DFT results

[HSE06-D3(BJ)//r²SCAN+rVV10] wurtzite-type CoO(0001) surface with a bridging OH coverage of 5.7 nm⁻² (model of the native oxide of Co), reaction [C2H3O2]* + MoO2Cl2 → Cl* + [C2H3O2]MoO2Cl* at a full inhibitor layer of acetic acid (bound by AcOH + OH* → C2H3O2* + H2O; 5.7 per nm²), 1.40 nm² of surface per supercell (remark: not checked against measurements; in the adsorbed product the ligand only bridges to the surface): energy change of reaction from isolated reactants to adsorbed products = -0.92 eV
[r²SCAN+rVV10] bare Cu(111), reaction Ta(NMe2)5 → Ta(NMe2)4* + NMe2* (Ta(NMe2)5 = pentakis(dimethylamido)tantalum) at a full inhibitor layer of acetylacetone (enol) (bound by Hacac → C5H7O2* + ½ H2; 2.7 per nm²), less one molecule per cell,, 1.48 nm² cell (remark: not checked against measurements; the inhibitors move aside, over an unknown barrier): energy change of reaction from isolated reactants to adsorbed products = 0.66 eV